Calculated properties

| formula | symmetry | system | method | remark | density of states within about 0.4 eV of the Fermi energy [states/eV per atom] |
|---|---|---|---|---|---|
| Al2Cu | P-3m1 | neutral Cu interstitial, under +2% of biaxial strain in the (0001) plane ({111} on the underlying cubic axes), 27-atom cell | SCAN | doubtful | 0.285 |